r2SCAN gives Ta6Ni11CuHg2 (space group P4mm) a volume of 14 Å³/atom.
r2SCAN predicts that Ti2SnO5 (space group Pbam) has a volume of 12 Å³/atom.
r2SCAN gives Mo6AcSe8 (space group R-3, No. 148) a volume of 22 Å³/atom.
r2SCAN predicts that PdNi (space group C2/m, No. 12) has a volume of 13 Å³/atom.
r2SCAN gives NiWB (space group P-62m, No. 189) a volume of 10 Å³/atom.
r2SCAN+rVV10 predicts that AgLi2As (space group F-43m, No. 216) has a volume of 15 Å³/atom.
SCAN predicts that Zr10Hf5YO29Cl (space group P1, No. 1) has a volume of 12 Å³/atom.
r2SCAN gives TlAl7W12O48 (space group P1) a volume of 16 Å³/atom.